{"compound": "ordered LaMg0.5Zn1.5Cu2", "space_group": "No. 115", "method": "r2SCAN meta-GGA", "resistivity times mean free path along worst axis [×10⁻¹⁶ Ω m²]": 17.0}
{"compound": "Mg2Pt3Si2", "space_group": "No. 160", "method": "r2SCAN meta-GGA", "resistivity times mean free path along worst axis [×10⁻¹⁶ Ω m²]": 13.3}
{"compound": "Sc4CSb2", "space_group": "No. 139", "method": "r2SCAN meta-GGA", "resistivity times mean free path along worst axis [×10⁻¹⁶ Ω m²]": 29.7, "spin polarisation of current [%]": 25}
{"compound": "Rb2Au2Pb", "space_group": "C2/c", "method": "r2SCAN meta-GGA", "resistivity times mean free path along worst axis [×10⁻¹⁶ Ω m²]": 80.1}
{"compound": "Pt3AuZn2", "space_group": "No. 123", "method": "r2SCAN meta-GGA", "resistivity times mean free path along worst axis [×10⁻¹⁶ Ω m²]": 10.2}
{"compound": "HfRhP", "space_group": "No. 11", "method": "r2SCAN meta-GGA", "resistivity times mean free path along worst axis [×10⁻¹⁶ Ω m²]": 58.1}
{"compound": "LaMg2Ru", "space_group": "No. 62", "method": "r2SCAN meta-GGA", "resistivity times mean free path along worst axis [×10⁻¹⁶ Ω m²]": 31.3}
{"compound": "Mo2Ru5GaB2", "space_group": "No. 127", "method": "r2SCAN meta-GGA", "resistivity times mean free path along worst axis [×10⁻¹⁶ Ω m²]": 106}
{"compound": "Ru2ZrIn", "space_group": "No. 123", "method": "r2SCAN meta-GGA", "resistivity times mean free path along worst axis [×10⁻¹⁶ Ω m²]": 14.5}
{"compound": "Sc2Ga2Al3", "space_group": "C2/m", "method": "r2SCAN meta-GGA", "resistivity times mean free path along worst axis [×10⁻¹⁶ Ω m²]": 21.3}
{"compound": "Ni2IrB", "space_group": "Cmcm", "method": "r2SCAN meta-GGA", "resistivity times mean free path along worst axis [×10⁻¹⁶ Ω m²]": 11.8, "spin polarisation of current [%]": 13}
{"compound": "BaCu3In3", "space_group": "Pmmn", "method": "r2SCAN meta-GGA", "resistivity times mean free path along worst axis [×10⁻¹⁶ Ω m²]": 36.9}
{"compound": "Pd4Bi3", "space_group": "I4/mmm", "method": "r2SCAN meta-GGA", "resistivity times mean free path along worst axis [×10⁻¹⁶ Ω m²]": 20.0}
{"compound": "Ba2La2Bi2P", "space_group": "No. 139", "method": "r2SCAN+rVV10", "resistivity times mean free path along worst axis [×10⁻¹⁶ Ω m²]": 79.1}
{"compound": "CuGe2SiAs4", "space_group": "No. 42", "method": "r2SCAN meta-GGA", "resistivity times mean free path along worst axis [×10⁻¹⁶ Ω m²]": 65.8}
{"compound": "Zr2TaAu", "space_group": "No. 47", "method": "r2SCAN meta-GGA", "resistivity times mean free path along worst axis [×10⁻¹⁶ Ω m²]": 13.5}
{"compound": "Pt3Sb", "space_group": "No. 139", "method": "r2SCAN meta-GGA", "resistivity times mean free path along worst axis [×10⁻¹⁶ Ω m²]": 168}
{"compound": "V6Au2CN", "space_group": "No. 123", "method": "r2SCAN meta-GGA", "resistivity times mean free path along worst axis [×10⁻¹⁶ Ω m²]": 39.0}
{"compound": "Nb6WMo5", "space_group": "No. 71", "method": "r2SCAN meta-GGA", "resistivity times mean free path along worst axis [×10⁻¹⁶ Ω m²]": 8.09}
{"compound": "SrIr4B4", "space_group": "No. 86", "method": "r2SCAN meta-GGA", "resistivity times mean free path along worst axis [×10⁻¹⁶ Ω m²]": 38.3}
{"compound": "HfTaNb2", "space_group": "No. 123", "method": "r2SCAN meta-GGA", "resistivity times mean free path along worst axis [×10⁻¹⁶ Ω m²]": 7.66}
{"compound": "CeRhIrGe2", "space_group": "P4/nmm", "method": "r2SCAN meta-GGA", "resistivity times mean free path along worst axis [×10⁻¹⁶ Ω m²]": 58.9}
{"compound": "ordered CaIn0.5Ga0.5", "space_group": "No. 123", "method": "r2SCAN meta-GGA", "resistivity times mean free path along worst axis [×10⁻¹⁶ Ω m²]": 11.8}
{"compound": "Rh5SnSi", "space_group": "No. 123", "method": "r2SCAN meta-GGA", "resistivity times mean free path along worst axis [×10⁻¹⁶ Ω m²]": 10.8}
{"compound": "Mn3Pd12Sb", "space_group": "No. 123", "method": "r2SCAN meta-GGA", "resistivity times mean free path along worst axis [×10⁻¹⁶ Ω m²]": 23.9, "spin polarisation of current [%]": 4}
{"compound": "ZrTiNi", "space_group": "No. 129", "method": "r2SCAN meta-GGA", "resistivity times mean free path along worst axis [×10⁻¹⁶ Ω m²]": 26.1}
{"compound": "Y3Cu2Ga9", "space_group": "No. 71", "method": "r2SCAN meta-GGA", "resistivity times mean free path along worst axis [×10⁻¹⁶ Ω m²]": 22.1}
{"compound": "Y3NiSe2", "space_group": "No. 71", "method": "r2SCAN meta-GGA", "resistivity times mean free path along worst axis [×10⁻¹⁶ Ω m²]": 113}
{"compound": "Ca2MgPt3Al4", "space_group": "No. 115", "method": "r2SCAN meta-GGA", "resistivity times mean free path along worst axis [×10⁻¹⁶ Ω m²]": 31.0}
{"compound": "CaPd15Bi4", "space_group": "P4/mmm", "method": "r2SCAN meta-GGA", "resistivity times mean free path along worst axis [×10⁻¹⁶ Ω m²]": 55.5}
{"compound": "Ti3V2Zn", "space_group": "No. 123", "method": "r2SCAN meta-GGA", "resistivity times mean free path along worst axis [×10⁻¹⁶ Ω m²]": 47.4}
{"compound": "TiPt3Ga", "space_group": "No. 15", "method": "r2SCAN meta-GGA", "resistivity times mean free path along worst axis [×10⁻¹⁶ Ω m²]": 33.7}